tetragonal Ca2YCu2 in P4/mbm, neutral yttrium vacancy (VY), 30 atoms/cell by r2SCAN meta-GGA => average outward relaxation of the first-neighbor shell around the defect 0.173 angstrom, maximum change in position of a host atom 0.254 angstrom
VMo6 in R-3m, (0001) surface, 12.6 Å film by HSE06 hybrid DFT => computed band gap 0.00 eV
CuGaTe2, (110) film, thickness ≈ 8 Å, S substituted for the outermost Te by HSE06 hybrid DFT => computed band gap 1.81 eV
orthorhombic Sc5BiSe4 in Immm, neutral scandium vacancy (VSc) (site 2 of 3), 30-atom supercell, referenced to the pure elements by r2SCAN+SOC (remark: doubtful: it includes the strain energy of another functional's geometry) => formation energy 0.65 eV